DFT results

| Formula | Space group | Case | Method | Volume [Å3/atom] |
|---|---|---|---|---|
| ZrV4Mo | F-43m | - | HSE06 | 15 |
| BaRaSe2 | Pmmn | 2 + 2 superlattice | PBEsol | 37 |
| Tl2AsPF8 | C2 | - | LDA | 17 |
| Al3GaN3P | Cm | - | r²SCAN+D3(BJ)-ATM | 13 |